Calculated properties

r2SCAN gives CuMgO2 (space group I41/amd) a √⟨u_c²⟩ of Cu at 298 K of 0.087 Å, a r.m.s. amplitude of thermal vibration of Cu transverse to the c-axis at T = 298 K of 0.059 Å, a √⟨u_c²⟩ of Mg at 298 K of 0.077 Å, a r.m.s. amplitude of thermal vibration of Mg transverse to the c-axis at T = 298 K of 0.065 Å, a √⟨u_c²⟩ of O at 298 K of 0.084 Å and a r.m.s. amplitude of thermal vibration of O transverse to the c-axis at T = 298 K of 0.065 Å.
r2SCAN predicts that zinc tantalate (ZnTa2O6) (space group Pbcn) has a u_rms(Zn) along a at 298 K of 0.083 Å, a root-mean-square displacement of zinc atoms along b at 298 K of 0.095 Å, a √⟨u_c²⟩ of Zn at 298 K of 0.080 Å, a u_rms(Ta) along a at 298 K of 0.067 Å, a root-mean-square displacement of tantalum atoms along b at 298 K of 0.066 Å and a √⟨u_c²⟩ of Ta at 298 K of 0.063 Å.
r2SCAN gives TlPrMo2O8 (space group P4/nnc) a √⟨u_c²⟩ of O at 298 K of 0.115 Å and a r.m.s. amplitude of thermal vibration of O transverse to the c-axis at T = 298 K of 0.115 Å.
r2SCAN gives SrZrSi3O9 (space group P-6c2) a √⟨u_c²⟩ of Sr at 298 K of 0.117 Å, a r.m.s. amplitude of thermal vibration of Sr transverse to the c-axis at T = 298 K of 0.097 Å, a √⟨u_c²⟩ of Zr at 298 K of 0.062 Å, a r.m.s. amplitude of thermal vibration of Zr transverse to the c-axis at T = 298 K of 0.072 Å, a √⟨u_c²⟩ of Si at 298 K of 0.070 Å and a r.m.s. amplitude of thermal vibration of Si transverse to the c-axis at T = 298 K of 0.067 Å.
r2SCAN gives Cu2Ga2SeS3 (space group C2) a u_rms(Se) along a at 298 K of 0.093 Å, a root-mean-square displacement of selenium atoms along b at 298 K of 0.086 Å, a √⟨u_c²⟩ of Se at 298 K of 0.090 Å, a u_rms(S) along a at 298 K of 0.089 Å, a root-mean-square displacement of sulfur atoms along b at 298 K of 0.089 Å and a √⟨u_c²⟩ of S at 298 K of 0.089 Å.
r2SCAN gives CaTi4(AsO4)6 (space group R-3) a √⟨u_c²⟩ of Ca at 298 K of 0.073 Å, a r.m.s. amplitude of thermal vibration of Ca transverse to the c-axis at T = 298 K of 0.150 Å, a √⟨u_c²⟩ of Ti at 298 K of 0.071 Å, a r.m.s. amplitude of thermal vibration of Ti transverse to the c-axis at T = 298 K of 0.077 Å, a √⟨u_c²⟩ of As at 298 K of 0.080 Å and a r.m.s. amplitude of thermal vibration of As transverse to the c-axis at T = 298 K of 0.073 Å.
r2SCAN predicts that ordered FeSe0.5S1.5 (space group Pm) has a u_rms(Fe) along a at 298 K of 0.052 Å, a root-mean-square displacement of iron atoms along b at 298 K of 0.054 Å, a √⟨u_c²⟩ of Fe at 298 K of 0.051 Å, a u_rms(Se) along a at 298 K of 0.054 Å, a root-mean-square displacement of selenium atoms along b at 298 K of 0.055 Å and a √⟨u_c²⟩ of Se at 298 K of 0.053 Å.
r2SCAN gives AgZn2BO4 (space group I-42m) a √⟨u_c²⟩ of Ag at 298 K of 0.117 Å, a r.m.s. amplitude of thermal vibration of Ag transverse to the c-axis at T = 298 K of 0.101 Å, a √⟨u_c²⟩ of Zn at 298 K of 0.096 Å, a r.m.s. amplitude of thermal vibration of Zn transverse to the c-axis at T = 298 K of 0.079 Å, a √⟨u_c²⟩ of B at 298 K of 0.080 Å and a r.m.s. amplitude of thermal vibration of B transverse to the c-axis at T = 298 K of 0.070 Å.
r2SCAN gives GdV6Sn6 (space group P6/mmm) a √⟨u_c²⟩ of Gd at 298 K of 0.088 Å, a r.m.s. amplitude of thermal vibration of Gd transverse to the c-axis at T = 298 K of 0.073 Å, a √⟨u_c²⟩ of V at 298 K of 0.062 Å, a r.m.s. amplitude of thermal vibration of V transverse to the c-axis at T = 298 K of 0.073 Å, a √⟨u_c²⟩ of Sn at 298 K of 0.068 Å and a r.m.s. amplitude of thermal vibration of Sn transverse to the c-axis at T = 298 K of 0.077 Å.
r2SCAN+rVV10 gives BaYAgSe2S (space group Cmcm) a u_rms(Ag) along a at 298 K of 0.121 Å, a root-mean-square displacement of silver atoms along b at 298 K of 0.119 Å, a √⟨u_c²⟩ of Ag at 298 K of 0.107 Å, a u_rms(Ba) along a at 298 K of 0.092 Å, a root-mean-square displacement of barium atoms along b at 298 K of 0.099 Å and a √⟨u_c²⟩ of Ba at 298 K of 0.115 Å.
r2SCAN predicts that cesium tin fluoride (CsSnF3) (space group Pnma) has a u_rms(Cs) along a at 298 K of 0.185 Å, a root-mean-square displacement of cesium atoms along b at 298 K of 0.156 Å, a √⟨u_c²⟩ of Cs at 298 K of 0.156 Å, a u_rms(Sn) along a at 298 K of 0.158 Å, a root-mean-square displacement of tin atoms along b at 298 K of 0.125 Å and a √⟨u_c²⟩ of Sn at 298 K of 0.148 Å.
r2SCAN+rVV10 gives thallium(I) oxide (Tl2O) (space group R-3m) a √⟨u_c²⟩ of Tl at 298 K of 0.136 Å, a r.m.s. amplitude of thermal vibration of Tl transverse to the c-axis at T = 298 K of 0.125 Å, a √⟨u_c²⟩ of O at 298 K of 0.167 Å and a r.m.s. amplitude of thermal vibration of O transverse to the c-axis at T = 298 K of 0.135 Å.